{"compound": "Pt contact on InAlP2(110)", "method": "DFT-r2SCAN", "interface energy [J m-2]": -1.68}
{"compound": "P-4m2 HgCdTe2(001) [zincblende (100)] on C2/c Y2GeO5(10-1)", "method": "r²SCAN+rVV10", "work of separation [J m-2]": 0.423, "shortest film–substrate distance [Å]": 2.50, "interface dipole [eV]": -0.602}
{"compound": "monolayer W0.75Mo0.25S2 stacked on monolayer PtSTe", "method": "r²SCAN+rVV10 with HSE06 band edges", "conduction band discontinuity ΔEc (positive if higher in the top layer) [eV]": -0.106}
{"compound": "Al(111) (Fm-3m) on top of Rb2S(111) (Fm-3m)", "method": "r²SCAN+rVV10 with HSE06 band edges", "remark": "this method failed a lab check: a barrier's change between two metals on one substrate", "n-SBH [eV]": -0.0534, "p-SBH [eV]": 3.01}
{"compound": "F-43m CdTe(110) on Fm-3m Mg2Si(110)", "method": "r²SCAN+rVV10", "work of separation [J m-2]": 1.26, "shortest film–substrate distance [Å]": 2.59, "interface dipole [eV]": 0.311}
{"compound": "SrAl3Si", "space_group": "I4mm", "method": "DFT-r2SCAN", "net magnetization [μB/atom]": 0.00}
{"compound": "β-Ga1.75Al0.25O3/β-Ga1.25Al0.75O3 heterostructure, pseudomorphic on β-Ga2O3(−201)", "method": "a dielectric-dependent hybrid+SOC", "conduction band discontinuity ΔEc (positive if higher in the second layer) [eV]": 0.402, "calculated Eg(first layer) [eV]": 5.25, "calculated Eg(second layer) [eV]": 5.73}
{"compound": "Bi3Se4(0001) (R-3m)/BaTi2O5(001) (C2) stack", "method": "r²SCAN+rVV10", "shortest film–substrate distance [Å]": 3.21, "interface dipole [eV]": 0.346}
{"compound": "Au(100) (Fm-3m)/RuB2(110) (Pmmn) stack", "method": "r²SCAN+rVV10", "work of separation [J m-2]": 2.76, "shortest film–substrate distance [Å]": 2.16, "CPD [eV]": -0.262}
{"compound": "TeO2(110) (P41212) grown on Ca3BiN(110) (Pm-3m)", "method": "r²SCAN+rVV10 with HSE06 band edges", "valence band discontinuity ΔEv (positive if higher in the film) [eV]": -2.36, "conduction band discontinuity ΔEc (positive if higher in the film) [eV]": 1.06}
{"compound": "bilayer WS2 (space group 160)", "method": "r²SCAN+rVV10", "layer-breathing force constant per unit area (Kz) [GPa/nm]": 67.6, "interlayer shear stiffness [GPa/nm]": 23.0, "interlayer distance between facing atomic planes [Å]": 3.13}
{"compound": "monolayer HfNBr stacked on monolayer GaSe", "method": "r²SCAN+rVV10 with HSE06 band edges", "remark": "this method failed a lab check: barrier for holes", "valence band discontinuity ΔEv (positive if higher in the bottom layer) [eV]": 0.665}